Simulation summary

Within GGA-PBE, C5HoTa4 (space group C2/m) (remark: 4f moments left out) is found to have a magnetic moment per atom of 0.00 μB/atom.

Na(NH3)NH2 (space group Pmn21) was studied in r²SCAN, where its magnetic moment per atom equals 0.00 μB/atom.